Simulation summary

AlMo2O6 [P42/mnm] (no spin) was studied in r²SCAN, where its crystal density equals 5.71 g cm⁻³, its cohesive energy equals 5.97 eV/atom and its density of states at the Fermi energy equals 0.301 per eV per atom.

Within r²SCAN, Ho5Ir2O12 [C2/m, #12] (spin polarization neglected) is found to have a crystal density of 9.44 g cm⁻³ and a density of states at the Fermi energy of 0.465 per eV per atom.